Simulation summary

Calculations on an As dangling bond (backed by one Al, one Ga and one In) with O in place of the As near the interface of Al2O3 on As-terminated In0.5Ga0.5As(001) (0.8 Å into the In0.5Ga0.5As from interface 2, the lower As-terminated (001) face of In0.5Ga0.5As against Al2O3) with HISS (remark: one site in one model; shallow levels aren't counted) yield a charge state with minimum formation energy at the In0.5Ga0.5As VBM of 0.00 e and a stable charge state for the Fermi level at the In0.5Ga0.5As conduction band minimum of -2 e.